Simulation summary

crystal, space group, functional, N(E) within ~0.2 eV of E_F [states/eV per atom], average Fermi velocity [10⁵ m/s]
orthorhombic TiNb3, "Immm, #71", DFT-LDA, 1.471, 3.723